Simulation summary

rev-vdW-DF2 run on HCO adsorbed on the (0001) surface of Ru precovered with 3.1 Me-amd per nm², 1.59 nm² cell, Me-amd: N,N'-dimethylacetamidinate (remark: an adsorbed state may be short-lived) finished: shortest adsorbate-to-substrate C–Ru bond distance = 1.96 Å, shortest adsorbate-to-substrate O–Ru bond distance = 2.19 Å, intra-adsorbate C–H bond length = 1.13 Å, intra-adsorbate C–O bond length = 1.28 Å